First-principles data

1. Ta4SiC2P [P-6m2]: v2-sregTM density of states within about 0.2 eV of the Fermi level 0.252 states/eV per atom
2. NiPt2Fe [Pmmm]: MS-B86bl density of states within about 0.2 eV of the Fermi level 0.808 states/eV per atom, mean Fermi velocity 3.658 10⁵ m/s, spin polarisation near the Fermi level -53.27 %, largest spin moment on one atom 3.208 μB
3. PdHf [P4/nmm]: rev-vdW-DF2 density of states within about 0.2 eV of the Fermi level 0.820 states/eV per atom, mean Fermi velocity 2.698 10⁵ m/s
4. Y2Sc2BiTe3 [Cmmm]: WC density of states within about 0.2 eV of the Fermi level 0.620 states/eV per atom